DFT results

| crystal | space group | functional | avg. NN distance at the Ag site (6 neighbors) [Å] |
|---|---|---|---|
| Ag₃Mg₂BiO₆ | C2/m | r²SCAN | 2.798 |
| CsAg2TlCl4 | P2/m | r²SCAN | 2.824 |
| InAgAs₂ | P2/m | r²SCAN | 2.774 |